Simulation summary

amorphous InGaZnO4 of low density (4.75 g/cm³), O atom (bonded to 1 In, 1 Ga and 1 Zn; to 2 In and 1 Zn without the defect; 3.87 Å from the defect) at interstitial H (charge -1; as a hydroxyl; nearest metals Ga at 2.5 Å, Zn at 2.5 Å, Ga at 2.9 Å, Zn at 2.9 Å and Zn at 3.2 Å) by r2SCAN (remark: such values missed their lab check; a learned potential made the glass; metals trap two of the electrons, and in HSE06 such forms are almost never as stable as charge +1; includes a lasting rearrangement of the glass) → NQCC C_Q for ¹⁷O 5.18 MHz, EFG asymmetry parameter η 0.29